DFT results

We ran r2SCAN on a Zn atom (bonded to 4 O at 1.87 to 2.08 Å) in a-InGaZnO₄ obtained at a quenching rate of 3 K ps⁻¹ (sample 5, generated by quenching, no defect introduced) (remark: such values missed their lab check; a learned potential made the glass) and found that its electric quadrupole interaction constant C_Q(⁶⁷Zn) is -27.3 MHz and its quadrupolar asymmetry parameter ηQ is 0.76.